Computed values

At the LAK on r2SCAN geometries level, a Ga atom (bonded to 4 O; 3.74 Å from the defect) at interstitial H (charge -1; as H on metal; nearest metals Zn at 1.6 Å, Zn at 1.8 Å, In at 2.7 Å, Zn at 3.2 Å and Zn at 3.6 Å) in amorphous InGaZnO4 (cooled at 270 K/ps) (remark: such values missed their lab check; a learned potential made the glass; the structure isn't a minimum in HSE06; usually not the lowest form at this charge) shows a ⁷¹Ga quadrupolar coupling constant C_Q of 20.4 MHz.

At the rev-vdW-DF2 level, the band of the Si-O stretch of OH bonded to Si (mixed with the motion of the slab's own bonds; bend of OH bonded to Si; the higher in wavenumber of 2 such; one mode per cell) at the reacting site after the step O-H* + SiPh(OMe)3 → O-SiPh(OMe)2* + MeOH on low-cristobalite SiO2(101) (single-silanol coverage: 4.9 nm⁻²) (computational cell 1.6 nm² in area) (remark: the product may have lower forms) shows a bond length averaged over the stretching bonds of 1.619 Å.